First-principles data

When the (110) surface of ZrTi4Co (P4/mmm) (6.3 Å film) is calculated with HSE06, the D(E) averaged from about 0.2 eV below to about 0.2 eV above EF is 0.567 states/eV per atom, the spin polarisation near the Fermi level is 17.36 % and the maximum local spin moment is 1.655 μB.

We ran r2SCAN on trigonal Hg3S2Se (P3m1, No. 156) and found that its E_f is -0.23 eV per atom.

We ran optPBE-vdW on a neutral native Sb interstitial in triclinic In3Ga4Sb7 (P1, No. 1) (28-atom cell, from the pure elements) (remark: doubtful: it includes the strain energy of another functional's geometry) and found that its formation enthalpy is 3.06 eV.

We ran TM on tetragonal LaNi2GeSb (P4/nmm, No. 129) (remark: doubtful: it includes the strain energy of another functional's geometry) and found that its E_f is -0.81 eV per atom.